Simulation summary

[HSE06 hybrid DFT] TiCrAlC in P-6m2, (11-20)-oriented surface, 7.3 Å film: calculated band gap = 0.0 eV